According to r2SCAN meta-GGA, Hf3Ru4Ga (space group #166) has a wavelength (dip in reflectance) of 580 nm and a reflectance (dip in reflectance) of 44 %.
At the r2SCAN meta-GGA level, Y4ZrN5 (space group #87) shows a wavelength (dip in reflectance) of 710 nm and a reflectance (dip in reflectance) of 2 %.
According to r2SCAN meta-GGA, Ti4CrMn5 (space group #123) has a wavelength (dip in reflectance) of 540 nm and a reflectance (dip in reflectance) of 44 %.
At the r2SCAN meta-GGA level, ZrRhPtGa (space group #119) shows a wavelength (dip in reflectance) of 420 nm and a reflectance (dip in reflectance) of 50 %.
At the r2SCAN meta-GGA level, Co2In2Ga (space group #71) shows a wavelength (dip in reflectance) of 410 nm and a reflectance (dip in reflectance) of 44 %.
According to r2SCAN meta-GGA, LaIr3Ga4 (space group P4/mmm) has a wavelength (dip in reflectance) of 690 nm and a reflectance (dip in reflectance) of 52 %.
According to r2SCAN meta-GGA, Ni3Zn2 (space group #166) has a wavelength (dip in reflectance) of 400 nm and a reflectance (dip in reflectance) of 38 %.
At the r2SCAN meta-GGA level, YMgB14 (space group Imma) shows a wavelength (dip in reflectance) of 610 nm and a reflectance (dip in reflectance) of 22 %.
At the r2SCAN meta-GGA level, hcp Rh (space group P63/mmc) shows a wavelength (dip in reflectance) of 490 nm and a reflectance (dip in reflectance) of 73 %.
According to r2SCAN meta-GGA, Ta2InB (space group P63/mmc) has a wavelength (dip in reflectance) of 490 nm and a reflectance (dip in reflectance) of 43 %.
According to r2SCAN meta-GGA, Y8GaAs3Se4 (space group R-3m) has a wavelength (dip in reflectance) of 600 nm and a reflectance (dip in reflectance) of 23 %.
According to r2SCAN meta-GGA, SrCaBiF2 (space group #107) has a wavelength (dip in reflectance) of 440 nm and a reflectance (dip in reflectance) of 7 %.